Zr8Si7O28(SeO4) in I-4, spin-unpolarized
functional: PBE0
density: 5.27 g/cm³

BiTh2N2 (001) in I4/mmm
functional: r2SCAN meta-GGA
work function: 5.08 eV

Ca2Bi2Se5 in P-3m1
functional: QSGW
least direct gap by QSGW: 1.74 eV

Ti2SnO6 in Pnnm
functional: r2SCAN meta-GGA
net magnetic moment: 0.00 μB/atom

ScO2 (11-1) in C2/m
functional: HSE06, as a correction to r2SCAN+rVV10
remark: about 0.6 eV more on a face of like energy
ionisation energy by HSE06: 7.13 eV
electron affinity by HSE06: 1.78 eV

Zr3AuN in Cmcm
functional: r2SCAN meta-GGA
volume: 17.6 Å³/atom

Bi2(SeO3)2(SeO4) in C2/c, (100) surface
functional: r2SCAN meta-GGA
surface energy: 0.38 J/m2

BaSrZnWO6 in F-43m
functional: HSE06, intrinsic part, bands filled at 300 K
spin Hall conductivity in HSE06: 3 ħ/e S/cm
spin Hall conductivity in HSE06 with the spin along its own flow: 0 ħ/e S/cm

Ca5Al2Si2N8 in Pbcn
functional: HSE06 hybrid DFT
calculated band gap: 4.01 eV

Ba8Bi5Te in I-4, neutral point defect v_Te, Te-rich chemical potentials
functional: r2SCAN+rVV10
formation energy: 3.11 eV

ε-Ag2V4O11 in C2/m
functional: r2SCAN meta-GGA
electronic permittivity by r2SCAN: 6.47

NaBa4Ga2B8O18Br3 in P42nm
functional: r2SCAN meta-GGA
density: 4.25 g/cm³
energy above competing phases: -14 meV/atom
cohesive energy: 6.01 eV/atom

MgZr2N in R-3m, dilute-limit Ag incorporation
functional: r2SCAN meta-GGA
heat of solution of Ag: 0.05 eV
heat of solution of Ag at saturation: 0.60 eV
change of volume by one atom of Ag: -5.2 Å³

CuIn2PSe2 in I-4m2
functional: DD-r2SCANH with spin-orbit coupling
calculated band gap: 0.59 eV

Zr2GaC in P63/mmc, dilute Ag solute
functional: r2SCAN meta-GGA
heat of solution of Ag: 0.78 eV
heat of solution of Ag at saturation: 0.78 eV
change of volume by one atom of Ag: 2.2 Å³

ordered Ba1.875Sr0.125Ti3O8 in Cm
functional: HSE06 hybrid DFT
calculated band gap: 4.34 eV